Calculated properties

crystal	space group	case	theory	result
CSi5N8	I-4	-1.5% uniaxial strain along [001], other dimensions held	DFT-PBEsol	strain energy 2.768 meV per atom; uniaxial tensile stress (negative in compression) -6.396 GPa
Ti4Al2CN	P-3m1	+0.75% biaxial strain in the (0001) plane	PET-OMat-S (machine-learned potential)	strain energy 1.461 meV per atom; direction-averaged in-plane stress σip (positive for tension) 2.246 GPa